With binary-encounter-Bethe (BEB) theory on Hartree-Fock orbitals with an ωB97M-V threshold, we obtain for gaseous Rh(C2H4) (name: (ethylene)rhodium) (remark: not checked against measurements; Hartree-Fock's electronic state may differ from DFT's) a total electron-impact ionization cross section Q$_{ion}$(50 eV) of 11.8 Å², a total electron-impact ionization cross section Q$_{ion}$(70 eV) of 12.3 Å², a total electron-impact ionization cross section Q$_{ion}$(100 eV) of 11.9 Å², a total electron-impact ionization cross section Q$_{ion}$(200 eV) of 9.57 Å², a total electron-impact ionization cross section Q$_{ion}$(500 eV) of 5.69 Å² and a total electron-impact ionization cross section Q$_{ion}$(1000 eV) of 3.47 Å².
Calculations on In$_2$S$_3$ (monolayer, structure type α-In$_2$Se$_3$) (at -2% biaxial strain, uniform polarization reversal at fixed lattice, at the transition state) with r²SCAN+rVV10 (remark: not checked against measurements) yield a distance from 6-fold coordinated indium to the nearest sulfur atom of 2.50 Å, a maximum In–S bond length for In with coordination number 6 of 2.87 Å, a distance from 4-fold coordinated indium to the nearest sulfur atom of 2.39 Å and a maximum In–S bond length for In with coordination number 4 of 2.51 Å.
Calculations on a single gas-phase pair of neutral Sc atoms (collision: head-on, energy: CM frame, electronic state: lowest found) with scalar-relativistic CCSD(T) (remark: not checked against measurements) yield a turning-point distance for a collision energy of 1 eV of 1.963 Å, a turning-point distance for a collision energy of 3 eV of 1.746 Å, a turning-point distance for a collision energy of 10 eV of 1.501 Å, a turning-point distance for a collision energy of 30 eV of 1.243 Å, a turning-point distance for a collision energy of 100 eV of 0.946 Å and a turning-point distance for a collision energy of 300 eV of 0.713 Å.
Calculations on an O atom (bonded to 1 In, 1 Ga and 1 Zn; 3.06 Å from the defect) at an O vacancy holding one H (charge -1; as H on metal; the missing O was bonded to 2 Ga and 2 Zn; nearest metals Ga at 1.8 Å, Zn at 2.5 Å, Ga at 2.9 Å, In at 3.3 Å and Zn at 3.5 Å) in amorphous InGaZnO4 of low density (5.24 g/cm³) with r²SCAN (remark: such values missed their lab check; a learned potential made the glass; it may ionize in a larger cell; metals trap two of the electrons, and in HSE06 such forms are almost never as stable as charge +1; includes a lasting rearrangement of the glass) yield an oxygen-17 quadrupolar coupling C_Q of 4.92 MHz and an asymmetry η$_Q$ of the quadrupole coupling tensor of 0.35.
Calculations on the reaction O-AlMe2* + OH → O-AlMe(CH2)* + H2O (hydrogen abstraction by a radical; following O-H* + AlMe3 → O-AlMe2* + CH4; the grafted Al is bonded to one O and one OH of the surface) on α-cristobalite SiO2(101) with 4.9 single silanols per nm² (1.63 nm² cell) with HSE06-D3(BJ)//r²SCAN+rVV10 (remark: not checked against measurements; no saddle was found) yield an overall barrier for reaction and desorption, taken as the largest uphill energy difference from any earlier to any later state of 0.17 eV.
With transition-state theory with Eckart tunneling on PBE0-D3(BJ)//ωB97X-D3(BJ), we obtain for the gas-phase silylation SiCl(CH3)3 + SiH4 → CH3Si(CH3)2SiH3 + HCl (remark: not checked against measurements) a log₁₀ of the second-order rate constant (cm³ molecule⁻¹ s⁻¹) in the infinite-pressure limit at 100 °C of -44.4, a log₁₀ of the second-order rate constant (cm³ molecule⁻¹ s⁻¹) in the infinite-pressure limit at 200 °C of -37.6, a log₁₀ of the second-order rate constant (cm³ molecule⁻¹ s⁻¹) in the infinite-pressure limit at 300 °C of -33.1 and a log₁₀ of the second-order rate constant (cm³ molecule⁻¹ s⁻¹) in the infinite-pressure limit at 400 °C of -30.0.
Calculations on an O atom (bonded to 2 Ga and 1 Zn at 1.85 to 1.98 Å) (the lower in coupling of 2 such) in a-InGaZnO (In:Ga:Zn = 1:3:2) (defect-free, melt-quenched sample 1) with LAK on r²SCAN geometries (remark: such values missed their lab check; a learned potential made the glass) yield an oxygen-17 quadrupolar coupling C_Q of 3.98 MHz.
With r²SCAN ΔSCF on r²SCAN+rVV10 geometries, we obtain for a surface Ti atom (bonded to 7 Si, and to Cl of the adsorbate; 0.1 Å above the adsorbate-free surface's top heavy atom) beside reacted HCl (split into Cl (on Ti) and H (on Si and Ti)) on bare C54-TiSi2(001) (coverage 0.64 per nm²) (remark: its lab check passed, but had no case like this; the thin slab distorts; the surface is metastable, as it has a lower form; includes a rearrangement of the slab; other products may be lower) a binding energy offset of the titanium 2p3/2 photoemission peak from the substrate's own peak of 0.70 eV, an initial-state contribution to the Ti 2p3/2 core-level shift relative to the substrate peak of 1.05 eV and a Ti 2p3/2 core-level shift from the substrate line (final-state part only) of -0.35 eV.
Calculations on the reaction N-H* + GaMe3 → N-GaMe2* + CH4 (first ligand exchange) on Si(100)-(2×1), with one NH2 and one H on each dimer, and every NH2 on the same side of the row (1.18 nm² cell) with RPBE//r²SCAN+rVV10 (remark: not checked against measurements) yield a reactant adsorption energy (negative if bound) of 0.06 eV, a ΔE$_{rxn}$ (separated reactants → separated products) of -0.82 eV, an E(adsorbed products before desorption) − E(separated reactants) of -0.74 eV and a desorption energy of the gas-phase product of -0.08 eV.
With HSE06, we obtain for a C self-interstitial paired with a substitutional N impurity (C$_\text{i}$–N$_\text{C}$) in cubic diamond (carbon) (most stable geometry for each charge state) an algebraically smallest eigenvalue of P$_{ij}$, the elastic dipole tensor, in the -1 charge state with E$_F$ at the valence-band edge (positive if the crystal expands) of 8.6 eV, an elastic dipole tensor, middle principal component, q = -1, E$_F$ at VBM, positive if the defect expands the lattice of 13.4 eV and a largest principal elastic dipole component, q = -1, Fermi level referenced to and set at the VBM (positive sign for lattice dilation) of 64.8 eV.
With HSE06, we obtain for substitutional N on the O site (NO) in monoclinic gallium oxide (most stable geometry for each charge state) (remark: the supercell may bias an open shell's anisotropy; not checked against measurements) a biaxial strain coefficient of the formation energy, (001) plane, tensile strain positive, charge state q = 0 of -66 meV/% and a strain coefficient of the formation energy for uniaxial stress along [100], tension positive, charge state q = 0 of -18 meV/%.
Calculations on substitutional Hg on the Hf site (HgHf) in monoclinic hafnium oxide (charge -2, atom: Hf with 7 O at 1.95 to 2.32 Å, 3.9 Å from the defect) with r²SCAN ΔSCF (remark: such values missed their lab check, which had only other elements; the frozen core may make Hf's shifts 10 to 20% too large) yield a Hf 4f core-electron binding energy shift (ΔCEBE) relative to the pristine lattice of -0.60 eV, an initial-state Hf 4f binding-energy shift with respect to the pristine crystal of -0.57 eV and a screening contribution to the Hf 4f binding-energy shift with respect to the pristine crystal of -0.03 eV.
Calculations on the gas-phase DEA reaction GeCl$_3$(NCO) + e⁻ → GeCl$_2$(NCO)⁻ + Cl with PBE0-D3(BJ)//ωB97X-D3(BJ) (remark: not checked against measurements) yield a thermochemical onset at 0 K of 0.01 eV.
With LDA, we obtain for TiO$_2$:Al,Ta (rutile, 1 Al_Ti + 1 Ta_Ti in 8 f.u.) (lowest-energy arrangement considered, 0% biaxial epitaxial strain, (001) film, space group Cm, ideal rutile axes ordered a ≤ b, single-domain state at 0 K with strain held fixed) (remark: the same calculation in r2SCAN+rVV10 missed its lab check; the cell is polar, so this may be a frozen ferroelectric's response; undoped rutile TiO2 comes out much too soft) a mean static dielectric constant ε$_0$ of 105, a zero-frequency dielectric constant for E ⊥ film plane of 92.6, an ε$_s$ along a of 112, a static κ along the b axis of 112 and a static ε$_r$ along c of 92.6.
Calculations on the process MoO$_2$ClBr(g) + e⁻ → MoO$_2$Cl(g) + Br⁺(g) + 2e⁻ with ωB97M-V//ωB97X-D3(BJ) (remark: not checked against measurements) yield a thermochemical onset at 0 K of 15.10 eV.
With r²SCAN, we obtain for V_O near the Si$_4$O$_5$N$_2$/Si(001) interface (0.3 Å into the amorphous Si4O5N2 from interface 1, total charge 0, reaction: Si-Si + NH3 → Si-NH2 + H-Si) (remark: one path at one site in one model; an end point may not be fully relaxed; more than one step, with one saddle converged; only H's modes are counted; not checked against measurements) a ZPE(TS) − ZPE(initial state), H isotope of -0.193 eV, a zero-point energy contribution to the forward reaction barrier for deuterium of -0.136 eV, a ZPE correction to the reverse activation energy (H) of -0.064 eV, a ZPE(transition state) − ZPE(final state) for deuterium of -0.045 eV, a zero-point energy correction to the reaction energy, with hydrogen of -0.129 eV and a ZPE correction to the reaction energy (D) of -0.091 eV.